Computed values

Within DFT-PBE, ScGa₂AlN₄ in P4̄2m, no. 111 is found to have a lowest optical phonon frequency at Γ (imaginary shown as negative) of 180.2 cm-1. MgZnO2 in Pmmn (+2% biaxial strain in the (010) plane) was studied in DFT-PBEsol, where its longest Zn bond length in the first coordination shell equals 2.194 angstrom and its out-of-plane strain ε⊥ for the (010) orientation equals -1.702 %.